crystal  case  method  remark  result
amorphous In-Ga-Zn oxide (In:Ga:Zn = 1:1:2)  Ga atom (bonded to 4 O; 3.72 Å from the defect) at an O vacancy holding one H (charge -1; as H on metal; the missing O was bonded to 1 In and 2 Zn; nearest metals Zn at 1.9 Å, Zn at 2.3 Å, Zn at 2.9 Å, In at 2.9 Å and Zn at 3.3 Å)  LAK on r2SCAN geometries  such values missed their lab check; a learned potential made the glass; it may ionize in a larger cell; metals trap two of the electrons, and in HSE06 such forms are almost never as stable as charge +1; includes a lasting rearrangement of the glass  quadrupole coupling C_Q of ⁷¹Ga 15.4 MHz
Pca2₁ HfO2  (011) orientation, +1% biaxial strain, uniform P reversal, +P → tetragonal → -P  r2SCAN+rVV10  the tetragonal structure is no minimum here, so the path may pass by others  mean travel of the anions relative to the cations 0.556 Å; effective charge of an anion over its travel -1.93 e
chlorine-passivated Si(100)-2×1 surface with a single Cl on every dimer atom  reacted HCOOH (inserted into a surface Si-Si bond), coverage = 0.85/nm2  r2SCAN on r2SCAN+rVV10 geometries  other products may be lower  shift of the vacuum level by the adsorbate (relative to the adsorbate-free surface) -0.43 eV
Cl⁺ elimination from CoCl2⁺ in vacuum to yield CoCl  -  ωB97M-V//ωB97X-D3(BJ)  not checked against measurements  dissociation energy at 0 K 6.32 eV